First-principles data

We ran HSE06 on rhombohedral MnCoF6 in R-3 and found that its electron effective mass is 3.82 m_e.
We ran r2SCAN+D3(BJ) on triclinic C14H14Cl2HgN2O in P-1 (remark: doubtful) and found that its electron effective mass is 3.58 m_e.
We ran r2SCAN+D3(BJ) on TeAsBr in C2/m and found that its electron effective mass is 0.25 m_e.
We ran N12 on trigonal K2SrMnV2O8 in P-3m1 and found that its electron effective mass is 1.90 m_e.
We ran r²SCAN on SbAs3Te6 in P21/m (+3.6% biaxial strain in the (001) plane) and found that its electron effective mass is 0.16 m_e.
We ran LDA on tetragonal CdTiN2 in I-42d and found that its electron effective mass is 0.65 m_e.
We ran HSE06 on tetragonal yttrium oxytelluride in I4/mmm ((110) plane strained biaxially by -1%) (remark: doubtful) and found that its electron effective mass is 1.41 m_e.
We ran PBEsol on MgIn2SiO6 in R-3 (on the lattice of MgY2SiO6) and found that its electron effective mass is 0.28 m_e.
We ran MS2 on cubic Cs2SiH6 in Fm-3m (uniaxial ε_[001] = +2%, ε⊥ = 0) and found that its electron effective mass is 0.45 m_e.
We ran optB88-vdW on tetragonal lanthanum vanadate (uniaxial strain ε = +2% along [100]) and found that its electron effective mass is 1.26 m_e.
When BSb in P42/mnm is calculated with r²SCAN, the electron effective mass is 0.36 m_e.
We ran LDA on trigonal ordered W0.5Mo0.5AsBr in P3m1 ((0001) plane strained biaxially by +2%) and found that its electron effective mass is 0.45 m_e.